Sb hopping between interstitial positions in orthorhombic TiSi2 [Cmcm, #63] (a < c < b) was studied in DFT (r2SCAN), where its Sb magnetic moment in the lowest-energy configuration equals 0 Bohr magnetons, its ground-state relaxation volume equals 30.8 Å^3, its shortest Sb-Si distance in the lowest-energy state equals 2.60 Å and its shortest Sb-Ti distance in the lowest-energy state equals 2.67 Å.